Crystal & Space group & Functional & Result \\
\hline
orthorhombic VOBr & Pmmn & r²SCAN+U+rVV10 & calculated bandgap in the monolayer limit 1.46 eV; calculated smallest direct gap of the isolated layer 1.52 eV \\
Ca3Ir & Cmcm & r²SCAN+rVV10 & calculated bandgap in the monolayer limit 0.00 eV \\
trigonal nickel gallium sulfide (NiGa₂S₄) & P-3m1 & HSE06 & calculated bandgap in the monolayer limit 2.25 eV \\
MgSnF4 & C2 & HSE06 & calculated bandgap in the monolayer limit 6.05 eV \\
rhombohedral barium bismuth oxide (BaBi₂O₄) & R-3m & HSE06 & calculated bandgap in the monolayer limit 3.81 eV \\
rhombohedral intermetallic Ba₂CuAu & R3m & r²SCAN+rVV10 & calculated bandgap in the monolayer limit 0.00 eV \\
CaCr2F12 & P-1 & HSE06 & calculated bandgap in the monolayer limit 2.95 eV \\
monoclinic CuTe₂Br & P2₁/c & HSE06 & calculated bandgap in the monolayer limit 1.87 eV \\
monoclinic NaCSO₃Cl₃·H₂O & P2₁/c & HSE06 & calculated bandgap in the monolayer limit 6.47 eV \\
As2Se3 & P-1 & HSE06 & calculated bandgap in the monolayer limit 2.66 eV \\
Y2CBr2 & P-3m1 & HSE06 & calculated bandgap in the monolayer limit 1.61 eV \\
LiTi3Cl8 & Cm & HSE06 & calculated bandgap in the monolayer limit 0.80 eV \\
Ba6Rh2Cu & C2/m & r²SCAN+rVV10 & calculated bandgap in the monolayer limit 0.00 eV \\
SiSe & Imma & HSE06 & calculated bandgap in the monolayer limit 0.85 eV \\
BaRh & P63/mmc & r²SCAN+rVV10 & calculated bandgap in the monolayer limit 0.00 eV \\
monoclinic Li₃PoO₃(OH) & P2₁/m & HSE06 & calculated bandgap in the monolayer limit 4.86 eV \\
GaRhCl6 & C2 & HSE06 & calculated bandgap in the monolayer limit 3.78 eV \\
monoclinic C₆H₄CdN₄S₂ & P2₁/m & HSE06 & calculated bandgap in the monolayer limit 3.49 eV \\
triclinic C₁₀H₁₂CoNO₇P & P-1 & HSE06 & calculated bandgap in the monolayer limit 3.01 eV \\
monoclinic MgSbS₂Br & C2/m & HSE06 & calculated bandgap in the monolayer limit 2.57 eV \\
monoclinic Ca(NH₂SO₃)₂·4H₂O & C2/c & HSE06 & calculated bandgap in the monolayer limit 6.65 eV \\
Cu2ZrS3 & P21/m & HSE06 & calculated bandgap in the monolayer limit 1.48 eV \\
trigonal Li₂TeBr₆ & P-31m & HSE06 & calculated bandgap in the monolayer limit 3.32 eV \\
monoclinic C₂H₃CuN₄S & P2₁/c & HSE06 & calculated bandgap in the monolayer limit 3.85 eV \\